Calculated properties

film of Al2O3 on SiO2-covered Si(001), Si atom (bonded to 3 Si at 2.37 to 2.38 Å; 0.0 Å from the defect's centre; 0.3 Å into the Si from the Si/SiO2 interface at the channel's lower face) at a Si dangling bond (backed by three Si) (charge -1; 0.3 Å into the Si from the Si/SiO2 interface at the channel's lower face) in a stack by HSE06 ΔSCF (remark: atoms' shifts narrowly missed their lab check; one small model of the interface; the frozen core made Si's shifts 12% too large in test molecules) => ΔE_B(Si 2p) relative to the same atom in the defect-free system -1.48 eV
a-InGaZnO (In:Ga:Zn = 2:2:1), Ga atom (bonded to 4 O at 1.82 to 1.87 Å), non-defective cell, melt-quench realization 2 by LAK on r2SCAN geometries (remark: such values missed their lab check; a learned potential made the glass) => quadrupole interaction constant C_Q of the ⁷¹Ga nucleus -15.0 MHz
non-crystalline InGaZnO4, O atom (bonded to 1 In and 2 Ga; 3.19 Å from the defect) at an O vacancy (charge +2; the missing O was bonded to 1 In, 2 Ga and 1 Zn; nearest metals Ga at 2.2 Å, Ga at 2.2 Å, In at 2.3 Å, Zn at 2.7 Å and In at 3.3 Å) by DFT (r2SCAN) (remark: such values missed their lab check; a learned potential made the glass) => ¹⁷O NMR quadrupolar coupling parameter C_Q 5.02 MHz, electric field gradient asymmetry parameter 0.20
clean Ru(0001) surface, P atom (bonded to 3 H, and to Ru of the surface) of intact adsorbed PH3, adsorbate coverage of 0.99 per nm² by PBEsol ΔSCF on r2SCAN+rVV10 geometries (remark: its lab check passed, but had no case like this; at best metastable, as a reacted form is lower) => binding energy of the P 2p3/2 photoemission line (zero at the Fermi level, calibrated using one measured line) 130.55 eV
one Mo atom on a free-standing octahedral (1T) HfS2 monolayer missing one S atom from the upper face and a nearest S atom from the lower face by RPBE on r2SCAN+rVV10 geometries (remark: the same calculation in r2SCAN+rVV10 missed its lab check; may not be converged) => binding strength at the deepest site, measured from the isolated atom (positive if bound) 3.61 eV, ΔE_TS for atom permeation, referenced to the gas-phase atom -2.04 eV, lowest-energy-site energy with respect to an adatom on the pristine monolayer -0.51 eV, energy at the top of the pass-through path measured from the adatom state on the pristine monolayer 1.06 eV
oxygen vacancy in amorphous indium–gallium oxide (In:Ga atomic ratio 1:5), averaged over samples by HISS (remark: a learned potential made the glass; not checked against measurements) => E_c − E(+2/0), lowest-energy site for each charge state 0.34 eV
gaseous RhCl, name: rhodium monochloride by B2GP-PLYP-D3(BJ)//ωB97X-D3(BJ) (remark: the singlet is spin-contaminated, so the true gap is probably about twice this) => E_el(S = 0) − E_el(S = 1) 0.33 eV
(110)-oriented silicon with hydrogen surface termination outside the reaction site, band of the rock of SbH2 bonded to Si (one mode per cell) at the reacting site after the step SbH3(g) → SbH2* + H* (at two bonded surface atoms (bare Si and bare Si)), cell area 1.3 nm² by r2SCAN+rVV10 (remark: the product may have lower forms) => ν̃_harm 541 cm⁻¹, harmonic wavenumber ν̃ of the deuterated analogue (D instead of H) 405 cm⁻¹
interstitially incorporated N2 molecule in amorphous indium-zinc oxide (In:Zn molar ratio of 2:1), Fermi level at the bottom of the conduction band, with N2 gas as the reference state by HSE06 (relaxed in HSE06) (remark: a learned potential made the glass; not checked against measurements; without dispersion) => standard deviation σ of ΔE_f(q = 0) over sites adjoining voids 0.38 eV
bare TiN(100), H2 adsorbed on a full inhibitor layer of pyridine (bound by pyridine → C5H4N* + ½ H2; 4.5 per nm²), 1.78 nm² cell, gas at 10 Pa by transition-state theory on rev-vdW-DF2//r2SCAN+rVV10 (remark: r2SCAN+rVV10 missed its lab check on layers' densities and losses) => base-10 logarithm of the equilibrium fractional coverage of the intact adsorbate at 250 °C, without reactions -9.4
the gas-phase dissociative electron attachment e⁻ + Te(NCO)2 → Te(NCO)⁻ + NCO by CCSD(T)//ωB97X-D3(BJ) (remark: not checked against measurements) => E_th (thermochemical, 0 K) 0.03 eV
α-cristobalite SiO2(101) surface with 2.4 OSi(CH3)3 and 2.4 OH groups per nm², O atom (in CH2O2; bonded to H and C; donating an H bond to O) of reacted HCOOH (turned into C2H5O2 (with CH3 from the slab, on Si)), adsorbate coverage of 0.61 per nm² by r2SCAN ΔSCF on r2SCAN+rVV10 geometries (remark: not checked against measurements; one of several forms of this termination; other products may be lower) => O 1s core-electron binding energy shift (ΔCEBE) relative to the O with bonded neighbours H and C in HCOOH vapour -3.10 eV, initial-state part of the O 1s shift (relative to O bonded to H and C in gaseous HCOOH) -1.86 eV, final-state (screening) part of the O 1s shift (relative to O bonded to H and C in gaseous HCOOH) -1.24 eV
monoclinic gallia, Re incorporated on the Ga sublattice (Re_Ga), charge-state-specific ground-state geometry by DFT (r2SCAN) (remark: not checked against measurements) => ε(3+/2+) − E_v 0.50 eV, shift per unit pressure of the (+3/+2) defect level measured from the valence band edge, E_T − E_V -7 meV/GPa, pressure coefficient of the depth of the (+3/+2) charge transition level below the conduction band edge 52 meV/GPa
amorphous In-Ga-Zn oxide (In:Ga:Zn = 2:1:1), Zn atom (bonded to 4 O; 3.69 Å from the defect) at an O vacancy holding one H (charge +1; as H on metal; the missing O was bonded to 2 In and 1 Ga; nearest metals In at 2.1 Å, In at 2.1 Å, Ga at 2.8 Å, Zn at 3.7 Å and Ga at 3.9 Å) by DFT (r2SCAN) (remark: such values missed their lab check; a learned potential made the glass; includes a lasting rearrangement of the glass) => ⁶⁷Zn NMR quadrupolar coupling parameter C_Q 22.4 MHz, electric field gradient asymmetry parameter 0.37
Lu2Pt in #62, r2SCAN cell and atomic positions, with c > a > b by DFT (PBEsol) => ballistic conductance per unit area across the (111) plane 0.381 ×10¹⁵ S/m²
h-BN in P63/mmc, O on N's site, at the measured lattice, charge 0, spin 1/2, about Cs symmetry, nucleus: N with 3 B at 1.44 to 1.45 Å, 3.7 Å from the atom with the most spin by r2SCAN on HSE06 geometries => ¹⁴N NQCC -0.04 MHz, site spin magnetisation (Voronoi-cell integration) 0.001 electrons